DFT results

Crystal  Case  Functional  Result
ZrO2:Ti (Pca2₁, Ti on 6.25% of cation sites)  (111) film, ε_xx = ε_yy = -3%, single SQS cell (Zr30Ti2O64)  r²SCAN+rVV10  mean Bader charge of Ti 2.35 e; mean Bader charge of Zr 2.68 e; mean Bader charge of O -1.33 e
Ti-doped monoclinic HfO2 (P21/c) with 6.25% of cation sites substituted  epitaxially strained to the (001) plane of the polar phase at -2% biaxial strain, in its own lowest-energy orientation, single Hf30Ti2O64 SQS  r²SCAN+rVV10  mean Bader charge of Ti 2.35 e; mean Bader charge of Hf 2.71 e; mean Bader charge of O -1.35 e
Ti-doped monoclinic Hf0.5Zr0.5O2 (P21/c) with 6.25% of cation sites substituted  epitaxially strained to the (111) plane of the polar phase at +3% biaxial strain, in its own lowest-energy orientation, single Hf15Zr15Ti2O64 SQS  r²SCAN+rVV10  mean Bader charge of Ti 2.35 e; mean Bader charge of Hf 2.72 e; mean Bader charge of Zr 2.68 e; mean Bader charge of O -1.34 e